At the hybrid DFT (HSE06) level, the (110) surface of MnFe3Ni (I4mm) (5.9 Å film) (remark: doubtful) shows a work function of 4.77 eV.
At the HISS level, the (100) surface of Pt5Cu2Ga (Pbam) (10.7 Å film) shows a work function of 4.93 eV.
According to v2-sregTM, YCoSb$_{2}$(101) (P4/nmm) (7.8 Å slab) has a work function of 4.45 eV.
According to DFT (r2SCAN), K2NiF4-type Sr$_{2}$CrO$_{4}$(001) (12.6 Å slab) has a work function of 3.09 eV.
According to SCAN+rVV10, a (0001) film of Ca3Mg4Y2 (about 10 Å thick (on the ordered crystal's own axes), with Na for the outermost Ca) has a work function of 2.79 eV.
At the DFT (PBEsol) level, the (100) surface of HfPtNiZn (I-4m2) (7.9 Å film) shows a work function of 4.39 eV.
At the DFT (r2SCAN) level, MgY$_{6}$Ru$_{5}$(001) (Immm) (7.2 Å slab) shows a work function of 3.67 eV.
According to hybrid DFT (HSE06), MgHf$_{2}$C(11$\bar{2}$0) (R$\bar{3}$m) (9.8 Å slab) has a work function of 3.35 eV.